C solute at the Σ5(210)[001] STGB in fcc Ir, solute at its minimum-energy site, area per solute 0.83 nm² | r²SCAN | shortest C-Ir distance from the solute: 2.04 Å | Bader charge of the C solute: -0.63 e | Voronoi volume of the C solute: 10.0 Å³
titanium disilicide (TiSi2) (space group Fddd, orthorhombic), substitutional In on the Si site at a stacking fault on the (001) plane, R = 1/4[110], b < a < c setting | r²SCAN | Bader charge of In (on the site nearest the fault plane): -0.09 e | distance from In to its nearest atom (on the site nearest the fault plane): 2.671 Å | Bader charge of In (far from the fault): -0.10 e | distance from In to its nearest atom (far from the fault): 2.656 Å | relaxation volume (far from the fault): 10.9 Å³
H2O adsorbed on Rh(211) | rev-vdW-DF2 | shortest bond from adsorbate O to surface Rh: 2.26 Å | O-H bond length within the adsorbate: 0.98 Å
H adsorbed on clean Al(110), coverage 1.1 nm⁻², surface unit cell of 0.90 nm² | r2SCAN+rVV10 | mean Bader charge (added H bonded to 1 Al): -0.72 e | mean H-Al bond length (added H bonded to 1 Al): 1.597 Å
tetragonal zirconia, Co interstitial defect (Co_i) | r2SCAN with HSE06 band edges (remark: a lower state may be missing; such peaks were too low in GaN) | emission peak if radiative (hole capture at charge +1): 2.21 eV
dissociation of adsorbed AlF2I into adsorbed AlFI and F on the Al/Co-terminated CoAl(110) surface | harmonic transition-state theory on RPBE//rev-vdW-DF2 | log10 of the reaction probability per collision from the gas (300 °C): -1.0
free-standing TiO2 in the rutile structure (P42/mnm, (110) slab, thickness = 4 cation layers), without adsorbed species | r2SCAN+rVV10 (remark: not checked against measurements) | spacing between cation layers 1 and 2 (counted from the surface, mean of both faces): 3.255 Å | spacing between cation layers 2 and 3 (counted from the surface, mean of both faces): 3.357 Å
reduced-density amorphous InGaZnO4 (ρ = 5.53 g cm⁻³), Zn atom (bonded to 4 O at 1.94 to 2.04 Å) (the 2nd highest in coupling of 3 such), quenched sample no. 1, free of defects | r²SCAN (remark: such values missed their lab check; a learned potential made the glass) | quadrupole coupling C_Q of ⁶⁷Zn: 12.7 MHz | field-gradient asymmetry η: 0.78
atomic N adsorbed on TiN(111), with a full layer of NH in the places of the next N, surface coverage 1.08 /nm² | vdW-DF2 (remark: not checked against measurements; an idealized termination; a bond of the surface opens) | adsorption energy (negative if bound): -3.47 eV | adsorption energy (against half a free N2 molecule): 1.65 eV
gaseous NiI2⁻, doublet, anion of: nickel diiodide | ωB97X-D3(BJ) | Hirshfeld charge on the Ni atom: -0.08 e | Hirshfeld charge on each I atom: -0.46 e | Hirshfeld spin population on the Ni atom: 1.01 | Hirshfeld spin population on each I atom: -0.01
NF2 on hydroxylated α-cristobalite SiO2(101) with 4.9 Q3 silanols per nm², coverage 0.61 per nm², reacted: split into NOHF (with OH from the surface, unbound) and F (on Si), 1 F-N bond opened | HSE06-D3//r2SCAN+rVV10 (remark: the same calculation in r2SCAN+rVV10 missed its lab check; other products may be lower) | reactive adsorption energy from the gas (negative if exothermic): -1.39 eV
interfacial Fe in the Cu(111)/Si3N4(0001) coincidence interface (beta polymorph of Si3N4), interfacial solute density of one atom per 0.50 nm², 9:1 surface cells in coincidence at 0°, Si3N4 side strained by -0.3% and -0.3% | PBEsol (remark: not checked against measurements; an idealized interface, with no sites tried inside the Si3N4) | segregation energy from a substitutional site in bulk Cu (negative if bound) (most stable site): -0.44 eV
pristine Cu(111), reaction [C6H13S]* + Ru(EtCp)2 → EtCp* + [C6H13S]Ru(EtCp) (Ru(EtCp)2 = bis(ethylcyclopentadienyl)ruthenium) at a full inhibitor layer of hexanethiol (bound by HexSH → C6H13S* + ½ H2; 6.1 per nm²), lateral cell area 1.48 nm², under 10 Pa of gas | transition-state theory on rev-vdW-DF2//r2SCAN+rVV10 (remark: not checked against measurements; a structure isn't fully relaxed; an inhibitor lifts off the surface, over an unknown barrier; from a constrained structure, not a true saddle; its electronic state is in doubt; with estimated vibrations) | log10 of the rate constant of the reaction from the adsorbed state in s⁻¹ (250 °C): -49.3
wurtzite AlN with 33.3% In on the cation sublattice, (0001)-oriented film at +2% biaxial strain, single Al32In16N48 special quasirandom structure, monodomain | r²SCAN (remark: the same calculation in r2SCAN+rVV10 missed its lab check) | piezoelectric constant d33,f of a clamped film (along its normal): 5.62 pm/V
Ta2N (space group P-3m1) | r2SCAN + Boltzmann transport (remark: this method missed its lab check) | electron mean free path at 295 K, as ρλ over the phonon-limited resistivity (along a): 5.12 nm | electron mean free path at 295 K, as ρλ over the phonon-limited resistivity (along c): 5.81 nm | current-weighted electron mean free path at 295 K (along a): 5.44 nm | current-weighted electron mean free path at 295 K (along c): 6.04 nm
amorphous Ta2O5 film surface with an areal OH density of 4.7/nm², HfCl4 adsorbed on a full inhibitor layer of acetylacetone (enol) (bound by Hacac + OH* → C5H7O2* + H2O; 3.1 per nm²), lateral cell area 1.27 nm², under 10 Pa of gas | transition-state theory on r2SCAN+rVV10 (remark: not checked against measurements; one patch of a glass that a learned potential made; the slab has a lower form; with estimated vibrations) | log10 of the equilibrium fractional coverage by the intact molecule, ignoring reactions (250 °C): 0.0
amorphous BN with sp² bonding, reaction B-N + HF → B-F + H-N of one molecule with one B-N bond, single 1.46 Å bond picked for low TS energy, attacked B 3-fold coordinated by N, leaving N 3-fold coordinated by B with its other bonds at 95° and 139° to this one | rev-vdW-DF2 on r2SCAN+rVV10 geometries (remark: not checked against measurements; the glass is a bond-switching model) | energy of the molecule beside the bond before it reacts (relative to the free gas and the empty glass): -0.56 eV
gas-phase reaction Rh(allyl)(CO)2 + H2 → RhH(CO)2 + propene | ωB97M(2)//PBE0-D3(BJ) (remark: not checked against measurements) | reaction enthalpy at 298 K: 124.0 kJ/mol
pristine Pt(111), inhibitor layer of trimethoxy(propyl)silane (bound by Si(nPr)(OMe)3 → SiC6H15O3* + ½ H2), 0.6 molecules per nm² in a 1.67 nm² surface cell | r2SCAN+rVV10 | fraction of the surface covered by the molecules' van der Waals spheres: 0.31 | diameter of the widest opening: 7.9 Å | mean height of the molecules' top atoms above the surface: 6.3 Å
the reaction Ru(CF3C(O)CC(CF3)O)(hfac)(CO)2* → Ru(hfac)(CO)2* + CF3C(O)CC(CF3)O* on Ru(0001), hfac: hexafluoroacetylacetonate | optB88-vdW//rev-vdW-DF2 (remark: this method puts whole depositions too far uphill) | reaction energy (each species adsorbed separately): -0.56 eV
the gas-phase dissociative electron attachment e⁻ + ZrMe(OMe) → Zr(OMe) + CH3⁻ | ωB97M-V//ωB97X-D3(BJ) (remark: not checked against measurements; a ground state's spin is unsure) | thermochemical threshold energy at 0 K: 2.69 eV
adsorbed Mo2 cluster on the basal plane of monolayer 1T-HfS2, non-reacted adsorption configuration | r2SCAN+rVV10 (remark: this method missed its lab check; rests on an intact structure that is metastable against reacting with the surface) | energy of the heaped or upright form less the flat-lying form: 0.41 eV
anatase TiO2 with 1 Be for Ti and 2 F for O in 8 formula units, lowest arrangement found, stress-free, space group P1, the ideal anatase cell's axes a ≤ b | PBEsol (remark: not checked against measurements; includes local shifts around the defects) | mean polar displacement of Ti along a: 0.008 Å | mean polar displacement of Ti along b: 0.010 Å | mean polar displacement of Ti along c: 0.073 Å
gaseous Mo(OMe)4 | PBE0-D3(BJ) (remark: a ground state's spin is unsure) | energy of the triplet relative to the singlet: -7.9 kJ/mol
perovskite-type PbTiO3, film orientation (001), biaxial strain 0%, space group Amm2 (No. 38), pseudocubic frame with a ≤ b | PBEsol on r2SCAN+rVV10 geometries (remark: this method missed its lab check) | optical permittivity along a: 7.43 | optical permittivity along b: 7.43 | optical permittivity along c: 7.73
OH/H-terminated Ge(100)-(2×1) (one of each per dimer, all OH on the same side of the dimer row), Cl atom (in ClMoO2; bonded to Mo) of the adsorbed product of the step O-H* + MoO2Cl2 → O-MoO2Cl* + HCl, at a coverage of 0.78/nm² | r2SCAN on r2SCAN+rVV10 geometries (remark: the product may have lower forms; less sure, as electrons probably drifted into a level that the hole pulls down) | Bader charge of Cl (with the core hole, counting its charge): 0.11 e | adsorbate's gain of Bader electrons with the core hole (which overstates the charge transfer): 0.29
wurtzite-structure GaN containing 16.7 at.% zinc and 16.7 at.% titanium relative to total cations, no applied stress, one SQS realization with cell contents Ga32Zn8Ti8N48 | r²SCAN (remark: the same calculation in r2SCAN+rVV10 missed its lab check) | optical permittivity perpendicular to c: 6.15 | optical permittivity along c: 6.39
the gas-phase dissociative electron attachment e⁻ + GeF(OH) → GeF⁻ + OH | r2SCAN-D4//ωB97X-D3(BJ) (remark: not checked against measurements) | thermochemical threshold energy at 0 K: 3.43 eV
phenol adsorbed on bare W(110), adsorbed as the whole molecule, 0.88 per square nanometre | vdW-DF2 | shortest bond from adsorbate C to surface W: 2.36 Å
gas-phase reaction AsH2 → AsH + H | ωB97M-V//PBE0-D3(BJ) | bond dissociation enthalpy at 298 K: 289.8 kJ/mol | Gibbs energy of reaction at 298 K and 1 bar: 261 kJ/mol | Gibbs energy of reaction at 500 K and 1 bar: 240 kJ/mol | Gibbs energy of reaction at 700 K and 1 bar: 219 kJ/mol
an O vacancy near the interface of HfO2/SiO2 on Si0.5Ge0.5(001) strained to Si, 0.1 Å into the amorphous SiO2 from interface 1, the upper (001) face of Si0.5Ge0.5 against SiO2, at a site bonded to 2 Si, Fermi level at the VBM of Si0.5Ge0.5, against O2 molecules | HISS (remark: one site in one model; not checked against measurements) | formation energy (charge 0): 4.84 eV | formation energy (charge -1): 7.89 eV
(Al, Cl) co-doped rutile TiO2 with 1 Al replacing Ti and 1 Cl replacing O in 16 formula units, space group Cm, lowest-energy configuration sampled, fully relaxed at zero pressure, a ≤ b in the parent rutile frame | LDA (remark: the same calculation in PBEsol on the r2SCAN+rVV10 structure missed its lab check; the rutile cell can't hold a distortion that may lower it) | optical permittivity along a: 6.85 | optical permittivity along b: 6.85 | optical permittivity along c: 8.28